First-principles data

rutile (titanium dioxide), complex of Al replacing Ti and F replacing O (AlTi–FO), charge +1, spin 1/2, about C1 symmetry, nucleus: O with 2 Ti at 1.87 to 2.03 Å and 1 Al at 1.93 Å, 2.66 Å from the atom with the most spin by r2SCAN on HSE06 geometries (remark: in a test radical the isotropic part was over 25% off the all-electron value) -> a_iso(¹⁷O) -7.50 MHz, ¹⁷O anisotropic hfi parameter (A∥ − a)/2 -6.71 MHz
monoclinic gallium oxide, complex of C replacing O and Ti replacing Ga (CO–TiGa), charge 0, spin 1/2, on the Ga site with 6 O at a mean 2.00 Å and the O site with 3 Ga at a mean 1.87 Å, about Cs symmetry, nucleus: O with 3 Ga at 1.84 to 1.96 Å, 3.02 Å from the atom with the most spin by PBEsol on HSE06 geometries (remark: this charge is never the stable one) -> a_iso(¹⁷O) -6.52 MHz, ¹⁷O anisotropic hfi parameter (A∥ − a)/2 -4.59 MHz, ¹⁷O NQCC 6.32 MHz, integrated spin magnetization in the atom's Voronoi volume 0.032 electrons
monoclinic zirconia, Mn replacing Zr (MnZr), charge -2, spin 5/2, about C1 symmetry, nucleus: O with 3 Zr at 2.10 to 2.21 Å and 1 Mn at 2.33 Å, 2.33 Å from the atom with the most spin by PBEsol on HSE06 geometries -> a_iso(¹⁷O) -6.08 MHz, ¹⁷O anisotropic hfi parameter (A∥ − a)/2 -1.17 MHz, ¹⁷O NQCC 0.42 MHz, integrated spin magnetization in the atom's Voronoi volume 0.047 electrons
cubic yttrium oxide, Cu replacing Y (CuY), charge +2, spin 1, on the Y site with 6 O at a mean 2.28 Å, about C1 symmetry, nucleus: O with 1 Cu at 1.88 Å and 3 Y at 2.29 to 2.40 Å, 3.05 Å from the atom with the most spin by DD-PBE0 on HSE06 geometries (remark: a lower, rearranged state exists) -> a_iso(¹⁷O) -1.15 MHz, ¹⁷O anisotropic hfi parameter (A∥ − a)/2 -2.07 MHz, ¹⁷O NQCC -7.10 MHz, integrated spin magnetization in the atom's Voronoi volume 0.021 electrons
baddeleyite-type hafnium oxide, complex of Ca replacing Hf and W replacing Hf (CaHf–WHf), charge -1, spin 1/2, about C1 symmetry, nucleus: O with 1 W at 1.94 Å and 2 Hf at 2.14 to 2.16 Å, 1.94 Å from the atom with the most spin by PBEsol on HSE06 geometries -> a_iso(¹⁷O) 3.06 MHz, ¹⁷O anisotropic hfi parameter (A∥ − a)/2 -4.81 MHz, ¹⁷O NQCC -2.34 MHz, integrated spin magnetization in the atom's Voronoi volume 0.035 electrons
B1 magnesium oxide, Re replacing Mg (ReMg), charge +2, spin 3/2, about Oh symmetry, nucleus: O with 1 Re at 2.04 Å and 5 Mg at 2.15 to 2.22 Å, 2.04 Å from the atom with the most spin, mean of 6 alike by r2SCAN on HSE06 geometries (remark: in a test radical the isotropic part was over 25% off the all-electron value) -> a_iso(¹⁷O) -5.93 MHz, ¹⁷O anisotropic hfi parameter (A∥ − a)/2 3.03 MHz
zircon-type hafnium silicate, complex of N replacing O and Si on the Hf site (NO–SiHf), charge -2, spin 1/2, about C1 symmetry, nucleus: O with 2 Si at 1.65 to 1.79 Å and 1 Hf at 2.22 Å, 1.79 Å from the atom with the most spin by DD-PBE0 on HSE06 geometries -> a_iso(¹⁷O) -19.7 MHz, ¹⁷O anisotropic hfi parameter (A∥ − a)/2 -6.42 MHz, ¹⁷O NQCC 3.99 MHz, integrated spin magnetization in the atom's Voronoi volume 0.036 electrons
alpha-quartz silica, complex of S replacing O and a Si-site vacancy (SO–VSi), charge +1, spin 1/2, about C1 symmetry, nucleus: O with 1 S at 1.59 Å and 1 Si at 1.66 Å, 1.59 Å from the atom with the most spin by PBEsol on HSE06 geometries (remark: this charge is never the stable one) -> a_iso(¹⁷O) -0.17 MHz, ¹⁷O anisotropic hfi parameter (A∥ − a)/2 -11.3 MHz, ¹⁷O NQCC -8.34 MHz, integrated spin magnetization in the atom's Voronoi volume 0.065 electrons
cassiterite (tin dioxide), complex of In replacing Sn and In replacing Sn (InSn–InSn), charge 0, spin 1, about Cs symmetry, nucleus: O with 2 Sn at 2.16 to 2.18 Å and 1 In at 2.30 Å, 3.33 Å from the atom with the most spin by PBEsol on HSE06 geometries (remark: not a gapped ground state in this method) -> a_iso(¹⁷O) -9.37 MHz, ¹⁷O anisotropic hfi parameter (A∥ − a)/2 -37.0 MHz, ¹⁷O NQCC -4.60 MHz, integrated spin magnetization in the atom's Voronoi volume 0.517 electrons
α-alumina in R3̄c, #167, Cd replacing Al (CdAl), charge 0, spin 1/2, about C1 symmetry, nucleus: O with 3 Al at 1.83 to 1.97 Å and 1 Cd at 2.03 Å, 4.11 Å from the atom with the most spin by DD-PBE0 on HSE06 geometries -> a_iso(¹⁷O) -32.1 MHz, ¹⁷O anisotropic hfi parameter (A∥ − a)/2 -38.6 MHz, ¹⁷O NQCC -4.48 MHz, integrated spin magnetization in the atom's Voronoi volume 0.221 electrons
wurtzite zinc oxide, complex of N replacing O and S replacing O (NO–SO), charge 0, spin 1/2, about Cs symmetry, nucleus: O with 4 Zn at 1.97 to 1.99 Å, 3.13 Å from the atom with the most spin, mean of 2 alike by HSE06 -> a_iso(¹⁷O) -9.48 MHz, ¹⁷O anisotropic hfi parameter (A∥ − a)/2 -4.90 MHz, ¹⁷O NQCC -0.21 MHz, quadrupolar asymmetry parameter ηQ 0.50, integrated spin magnetization in the atom's Voronoi volume 0.027 electrons, s contribution to the site's PAW-sphere spin magnetisation 0.001 electrons
zircon (ZrSiO₄), Y replacing Zr (YZr), charge 0, spin 1/2, about C1 symmetry, nucleus: O with 1 Si at 1.60 Å, 1 Zr at 2.16 Å and 1 Y at 2.37 Å, 2.46 Å from the atom with the most spin by PBEsol on HSE06 geometries (remark: the defect's images may have set the spin's place) -> a_iso(¹⁷O) -1.93 MHz, ¹⁷O anisotropic hfi parameter (A∥ − a)/2 -12.9 MHz, ¹⁷O NQCC 3.28 MHz, integrated spin magnetization in the atom's Voronoi volume 0.080 electrons
HfZrO4 in Pc, N on O's site next to Si on Hf's site, polar orthorhombic phase, Hf and Zr in alternate (001) planes, charge +2, spin 1/2, on the O site with 2 Hf and 2 Zr at a mean 2.19 Å, about C1 symmetry, nucleus: O with 1 Hf at 2.05 Å and 2 Zr at 2.05 to 2.13 Å, 2.87 Å from the atom with the most spin by PBEsol on HSE06 geometries -> a_iso(¹⁷O) -3.33 MHz, ¹⁷O anisotropic hfi parameter (A∥ − a)/2 -1.43 MHz, ¹⁷O NQCC 1.20 MHz, integrated spin magnetization in the atom's Voronoi volume 0.008 electrons
h-boron nitride in P6₃/mmc, #194, complex of C replacing N and O replacing N (CN–ON), at the measured lattice, charge +1, spin 1/2, about Cs symmetry, nucleus: O with 3 B at 1.47 to 1.50 Å, part of the defect, 2.54 Å from the atom with the most spin by r2SCAN on HSE06 geometries (remark: in a test radical the isotropic part was over 25% off the all-electron value) -> a_iso(¹⁷O) -0.50 MHz, ¹⁷O anisotropic hfi parameter (A∥ − a)/2 -1.09 MHz
rutile germanium dioxide, Ir replacing Ge (IrGe), charge +1, spin 1, about D2h symmetry, nucleus: O with 2 Ge at 1.89 to 1.95 Å and 1 Ir at 1.93 Å, 1.93 Å from the atom with the most spin, mean of 4 alike by HSE06 -> a_iso(¹⁷O) -6.90 MHz, ¹⁷O anisotropic hfi parameter (A∥ − a)/2 -11.7 MHz, ¹⁷O NQCC 6.00 MHz, quadrupolar asymmetry parameter ηQ 0.32, integrated spin magnetization in the atom's Voronoi volume 0.129 electrons, s contribution to the site's PAW-sphere spin magnetisation 0.002 electrons
orthorhombic disilicon dinitride oxide (Si₂N₂O) in Cmc2₁, #36, complex of F replacing O and F replacing O (FO–FO), charge -1, spin 1/2, about Cs symmetry, nucleus: O with 2 Si at 1.63 to 1.64 Å, 3.86 Å from the atom with the most spin, mean of 2 alike by r2SCAN on HSE06 geometries (remark: this charge is never the stable one; in a test radical the isotropic part was over 25% off the all-electron value) -> a_iso(¹⁷O) -5.17 MHz, ¹⁷O anisotropic hfi parameter (A∥ − a)/2 -0.29 MHz